Computed values

Q: What does GGA-PBEsol give for a random distribution of Ni on the Co sublattice of CoSi2 in Fm-3m (5.8 per 100 lattice sites, or 17% of the Co sites)?
A: The minimum Ni–Ni nearest-neighbor distance is 3.74 angstrom, the shortest Ni–Co distance is 3.73 angstrom, the shortest Ni–Si distance is 2.30 angstrom, the minimum Co–Co nearest-neighbor distance is 3.74 angstrom, the shortest Co–Si distance is 2.26 angstrom and the minimum Si–Si nearest-neighbor distance is 2.62 angstrom.